Calculated properties

1. In1 Si11 Y16 [#81]: DFT (r2SCAN) elastic shear modulus 43 GPa, E 107 GPa
2. Ag8 F48 Mn7 Th1 [#2]: hybrid DFT (HSE06) mean atomic volume 14.4 Å3/atom
3. Cu1 Ga1 [#62]: DFT (r2SCAN) magnetic moment per atom 0.00 Bohr magnetons per atom
4. Al1 B26 C6 Mg1 N20 Na1 [#143]: DFT (r2SCAN) volumetric mass density 2.21 g/cm³, E_hull (compound itself excluded from the hull) 78 meV atom⁻¹, cohesive energy 6.60 eV/atom
5. kesterite Ag2ZnSiS4: DFT (r2SCAN) optical dielectric constant calculated with r2SCAN 5.88
6. Cu5 La6 Sb8 [#17], (012)-oriented surface: DFT (r2SCAN) surface energy σ 0.96 J m⁻²
7. Ga1 Ni3 Sb1 [#187], (11-20)-oriented surface: DFT (r2SCAN) H adsorption energy (r2SCAN) -0.68 eV, CH3 adsorption energy (r2SCAN) 0.53 eV, ΔE(H*) − ΔE(CH3*) computed with r2SCAN -1.21 eV
8. Au1 Pd1 Si1 [#189], face: (0 0 1): r2SCAN+rVV10, with faces that a learned potential relaxed and DFT didn't 5 nm particle formation energy from slabs optimized with a machine learning potential rather than DFT -0.115 eV/atom
9. Cu2 Ru1 Ti2 [#139], (110)-oriented surface: DFT (r2SCAN) surface energy σ 1.99 J m⁻²
10. Er1 Ga1 Pt2 [#194], (10-11)-oriented surface: DFT (r2SCAN) electron work function 3.47 eV
11. HfSeS [P-3m1]: DFT (r2SCAN) elastic shear modulus 19 GPa, E 46 GPa
12. Bi2 Na1 Ti2 W4 [#139]: DFT (r2SCAN) elastic shear modulus 33 GPa, E 89 GPa
13. AuIn3P2Te2 [P-4m2]: r2SCAN+rVV10 volumetric mass density 6.15 g/cm³, E_hull (compound itself excluded from the hull) 66 meV atom⁻¹, cohesive energy 3.25 eV/atom, electronic density of states at the Fermi level N(E_F) 0.00 per eV per atom
14. Au1 Bi1 Te1 [#198], (110)-oriented surface: DFT (r2SCAN) surface energy σ 0.40 J m⁻²
15. Cd7 Cu1 Hg8 O16 [#12]: hybrid DFT (HSE06) theoretical bandgap energy 1.97 eV
16. Cs2 In2 Sb3 [#12]: r2SCAN+rVV10 theoretical bandgap energy 0.90 eV
17. Mg1 O2 Zn1 [#33]: G0W0 from r2SCAN one-shot GW band gap 4.78 eV [observed: Mg0.5Zn0.5O (alloy): band gap = 4.5 eV (film)]
18. Ba1 Cd1 Se2 [#62], (101)-oriented surface: DFT (r2SCAN) surface energy σ 0.43 J m⁻²
19. In3Te2 [P-3m1]: r2SCAN+rVV10 elastic shear modulus 7 GPa, E 20 GPa
20. Zr2O [P63/mmc]: DFT (r2SCAN) compression modulus 164 GPa
21. Nd2Ti3O9 [Cm]: DFT (r2SCAN) volumetric mass density 5.57 g/cm³, E_hull (compound itself excluded from the hull) 33 meV atom⁻¹
22. N2 Ti5 [#15], (100)-oriented surface: DFT (r2SCAN) electron work function 3.89 eV
23. Ga1 I3 In1 [#14]: hybrid DFT (HSE06) theoretical bandgap energy 2.89 eV
24. Cd1 Hg1 Se1 Te1 [#24]: r2SCAN+rVV10 volumetric mass density 6.84 g/cm³, E_hull (compound itself excluded from the hull) 46 meV atom⁻¹, cohesive energy 2.22 eV/atom
25. Ga2 Hf5 Rh1 [#140]: DFT (r2SCAN) formation enthalpy -0.51 eV/atom
26. As4 Ba4 O3 Zn5 [#53], (610)-oriented surface: DFT (r2SCAN) (remark: perhaps lowered by a distortion) surface energy σ 0.70 J m⁻²
27. Ta36TlSi17C18 [P-6m2]: DFT (r2SCAN) formation enthalpy -0.54 eV/atom
28. As1 Ce1 Ge1 O6 [#149]: hybrid DFT (HSE06) theoretical lowest direct bandgap 3.69 eV, theoretical band-gap energy (incl. SOC) 3.67 eV
29. Fe6 O32 Ti6 Zn11 [#166]: r2SCAN+U magnetic moment per atom 0.00 Bohr magnetons per atom
30. Cd1 H1 P2 [#15]: DFT (r2SCAN) mean atomic volume 17.9 Å3/atom
31. Al2 Dy5 Ir2 Zr3 [#216]: DFT (r2SCAN) mean atomic volume 23.6 Å3/atom
32. Ga2 Ni6 Rh1 Zn3 [#1]: DFT (r2SCAN) elastic shear modulus 71 GPa, E 189 GPa